Calculated properties

Formula & Symmetry & Case & Theory & Remark & Result \\
\hline
beryllium mercury sulfide (Be3HgS4) & No. 215 & - & DFT-PBEsol & - & incompressibility 86 GPa \\
Ac1 At3 & No. 176 & (0001) slab, 9.8-Å-thick slab & sX-LDA & - & calculated smallest direct gap 3.312 eV \\
Cl6 I1 Rb1 & No. 12 & - & DSH & - & calculated largest eigenvalue gap in the neighborhood of the Fermi level 3.319 eV; calculated energy separation between the highest filled and lowest empty states 3.319 eV \\
lead oxide (Pb3O4) & No. 55 & point defect Mn_Pb (site 2 of 2), 1/12 substitution & DFT-PBEsol & doubtful: the moment doesn't fit the electron count, so bands are partly filled on this k-mesh & net magnetic moment of the simulation cell (spin only) 3.333 μB; maximum site-projected spin moment 2.910 μB \\